Q: What does SevenNet-l3i5 (machine-learned potential) give for RhAl (space group P-6m2)?
A: The volume per atom is 14.5 Å³ per atom.